| formula | space group | case | method | result | measured |
|---|---|---|---|---|---|
| MnFeSiN3 | Cc | - | r2SCAN | ΔHf -0.71 eV/atom | - |
| EuSeO3 | Ama2 | - | r2SCAN | ΔHf -1.98 eV/atom | - |
| Sc3Si5 | P-62m, #189 | - | r2SCAN | magnetic moment per atom 0.00 μB per atom | - |
| SrCaHf2O6 | R3, #146 | - | PBE0 | ΔHf -3.46 eV/atom | - |
| BiCdSe2I | C2/m | - | HSE06 | calculated Eg^dir 2.07 eV | - |
| ordered AuI0.5Br0.5 | P-42_1m, #113 | - | r²SCAN+rVV10 | density 8.46 g/cc; signed distance to the hull of all other phases (positive above) 7 meV/atom; cohesive energy per atom 2.71 eV/atom | - |
| Ga4B9N9S4 | P3m1, #156 | - | r²SCAN+rVV10 | density 3.00 g/cc; signed distance to the hull of all other phases (positive above) 17 meV/atom; cohesive energy per atom 5.98 eV/atom | - |
| Na3TeO3F3 | R3, #146 | - | r²SCAN+rVV10 | density 3.84 g/cc; signed distance to the hull of all other phases (positive above) 51 meV/atom; cohesive energy per atom 3.85 eV/atom | - |
| K2NaNiF6 | Fm-3m | - | r2SCAN | ΔHf -2.70 eV/atom | - |
| PbEuTi2O6 | Cmmm, #65 | - | r2SCAN | largest local moment 6.62 Bohr magnetons; net magnetization 0.00 T; magnitude of the spin polarization at the Fermi level 0.0 %; energy gain of the FM state over the most stable alternative spin configuration -1 meV per magnetic atom | - |
| MoSi2O5(AsO4) | P21/c | - | r²SCAN+U | ΔHf -2.31 eV/atom | - |
| Tl4AgInTe4 | I222, #23 | - | HSE06 | calculated Eg^dir 1.51 eV | - |
| AgCoTiS4 | Imma, #74 | - | r2SCAN | density 4.49 g/cc; signed distance to the hull of all other phases (positive above) 69 meV/atom; cohesive energy per atom 4.25 eV/atom | - |
| YZnAl | P63/mmc | - | r2SCAN | mean atomic volume 20.7 Å^3/atom | - |
| SrSnN2 | R-3m, #166 | - | r2SCAN | density 6.74 g/cc; signed distance to the hull of all other phases (positive above) 81 meV/atom; cohesive energy per atom 4.07 eV/atom | - |
| Y3FeNi8 | R-3m | - | r2SCAN | magnetic moment per atom 0.36 μB per atom | - |
| Cs2WO2F4 | C2/m, #12 | - | r²SCANh | mean atomic volume 19.1 Å^3/atom | - |
| Gd2Ir7 | R-3m, #166 | - | r2SCAN | calculated VBM–CBM gap 0.00 eV | - |
| AlCrO3(AsO4) | P1, #1 | - | r2SCAN | density 3.66 g/cc; cohesive energy per atom 4.93 eV/atom | - |
| NaReO4 | I41/a | - | r2SCAN | density 5.49 g/cc; signed distance to the hull of all other phases (positive above) -191 meV/atom; cohesive energy per atom 5.31 eV/atom | density = 5.39 g/cm³ (298 K) |
| SnBrCl | R-3, #148 | - | r²SCAN+rVV10 | density 3.42 g/cc; cohesive energy per atom 3.05 eV/atom | - |
| Y2Rh5B2 | R-3m, #166 | without spin polarization | r2SCAN | mean atomic volume 14.7 Å^3/atom | - |
| Tl2PtI5Cl | Pc, #7 | - | r²SCAN+rVV10 | ΔHf -0.54 eV/atom | - |
| (CNCl)2(C2Cl4) | P-1 | - | r²SCAN+rVV10 | mean atomic volume 22.3 Å^3/atom | - |